DFT results

compound, space group, case, method, remark, highest phonon wavenumber at q = 0 (without LO–TO splitting) [cm-1]
RuNb2, #139, -, HSE06, without LO-TO splitting, 280
Cu2GeSeTe2, #36, -, PBEsol, without LO-TO splitting, 225
Sn4Ga2Pt2SrBa, #38, -, r2SCAN, without LO-TO splitting, 203
CdCl2, I-42d, -, PBEsol, without LO-TO splitting, 274
ZnHgS2, #160, -, r2SCAN, without LO-TO splitting, 326
TiSn4S4Se6, #156, under an applied pressure of 4 GPa, r2SCAN+D3(BJ), without LO-TO splitting, 355
In4N2PAs, #82, biaxially strained by +1.5% in the (001) plane, PET-OMAD-S (machine-learned potential), without LO-TO splitting, 495
Al2GaNP2, #156, -, PBEsol, without LO-TO splitting, 574
NbZr3CN3, Pmm2, -, PET-OMat-S (machine-learned potential), without LO-TO splitting, 593
ZnBe3Se4, #215, under an applied pressure of 10 GPa, PBEsol, without LO-TO splitting, 624
chalcopyrite TlAgSe2, -, "-2.25% (100) biaxial strain, out-of-plane dimension fixed", PET-OMAD-S (machine-learned potential), without LO-TO splitting, 192
α-SnS, #62, -, PBEsol, doubtful: it relaxed to a cell whose proportions differ from the given one's by over 8%; without LO-TO splitting, 275